Within GGA-PBEsol, the (10-10) surface of Zr2VN3 (P-3m1) (10.9 Å film) (remark: doubtful) is found to have a γ_surf of 2.48 J/m².
As measured, InP (F-43m) has a surface energy of 0.86 J/m² (single crystal, (110) face, indentation bend fracture). Within LDA, the (10-10) surface of wurtzite InP (P63mc) (10.7 Å film) is found to have a γ_surf of 0.69 J/m².
Within GGA-PBE, the (100) surface of MgSiO3 (C2/m) (20.7 Å film) (remark: doubtful: it includes the strain energy of another functional's geometry) is found to have a γ_surf of 0.86 J/m².
The (100) surface of Cd2MgSe3 (I-4m2) (10.7 Å film) was studied in GGA-PBEsol, where its γ_surf equals 0.40 J/m².
Within rev-vdW-DF2, the (100) surface of PtCu2 (I4/mmm) (4.1 Å film) (remark: doubtful: it includes the strain energy of another functional's geometry) is found to have a γ_surf of 2.08 J/m².
Within GGA-PBE, the (11-20) surface of ferroelectric LiNbO3 (R3c) (10.4 Å film) is found to have a γ_surf of 0.91 J/m².
Within MACE-MPA-0+D3(BJ) (machine-learned potential), the (110) surface of B3 ZnO (9.7 Å film) is found to have a γ_surf of 1.26 J/m².
Within optB88-vdW, the (010) surface of TiPdSi2 (Pmc21) (14.3 Å film) (remark: doubtful: it includes the strain energy of another functional's geometry) is found to have a γ_surf of 1.52 J/m².
Experiment gives Mg (P63/mmc) a mean surface energy of 0.79 J/m². Within rSCAN, the (0001) surface of hexagonal close-packed Mg (7.7 Å film) (remark: doubtful: it includes the strain energy of another functional's geometry) is found to have a γ_surf of 0.57 J/m².
Within r²SCAN, the (11-20) surface of ordered Ga0.5Al0.5P0.5Sb0.5 (P3m1) (8.3 Å film) (remark: doubtful: it includes the strain energy of another functional's geometry) is found to have a γ_surf of 0.49 J/m².
The (010) surface of AgGaSeTe (Cm) (7.9 Å film) was studied in r2SCAN+rVV10 (remark: doubtful: it includes the strain energy of another functional's geometry), where its γ_surf equals 0.29 J/m².
Within SevenNet-0 (machine-learned potential), the (11-20) surface of CoCuSi4 (R-3m) (7.7 Å film) is found to have a γ_surf of 0.96 J/m².
The (11-20) surface of Nb2CN (P3m1) (9.8 Å film) was studied in PET-OMat-S (machine-learned potential), where its γ_surf equals 1.37 J/m².
Within GGA-PBEsol, the (100) surface of In3PAsSb (Imm2) (8.7 Å film) is found to have a γ_surf of 0.52 J/m².
Within SevenNet-l3i5 (machine-learned potential), the (11-20) surface of FePdSi4 (R-3m) (7.5 Å film) is found to have a γ_surf of 1.38 J/m².
The (10-11) surface of PtTe (R-3m) (6.8 Å film) was studied in SevenNet-l3i5 (machine-learned potential), where its γ_surf equals 0.50 J/m².
Within BLYP, the (010) surface of Au2O3 (Fdd2) (12.8 Å film) (remark: doubtful: it includes the strain energy of another functional's geometry) is found to have a γ_surf of 1.01 J/m².
Within optB88-vdW, the (100) surface of ordered Hf0.5Ti0.5Si (Pmn21) (7.4 Å film) (remark: doubtful: it includes the strain energy of another functional's geometry) is found to have a γ_surf of 1.99 J/m².
Within PET-OMat-S (machine-learned potential), the (001) surface of rutile VO2 (P42/mnm) (4.3 Å film) is found to have a γ_surf of 1.67 J/m².
Within PET-OMAD-S (machine-learned potential), the (100) surface of TiW2 (Fmmm) (4.7 Å film) is found to have a γ_surf of 3.30 J/m².
Measurements on HfC (phase not stated) find a mean surface energy of 1.825 J/m² (1773 K, multiphase equilibrium). The (001) surface of rock salt HfC (13.8 Å film) was studied in SevenNet-l3i5 (machine-learned potential), where its γ_surf equals 1.95 J/m².
Within MACE-MPA-0 (machine-learned potential), the (11-20) surface of Ag2Cu2Al (R3m) (4.2 Å film) is found to have a γ_surf of 0.97 J/m².
Within GGA-PBEsol, the (100) surface of In3P2Sb (I-4m2) (8.6 Å film) is found to have a γ_surf of 0.54 J/m².
The (010) surface of ordered W0.5Mo0.5Ge0.5Si1.5 (Amm2) (9.1 Å film) was studied in PET-OMAD-S (machine-learned potential), where its γ_surf equals 2.04 J/m².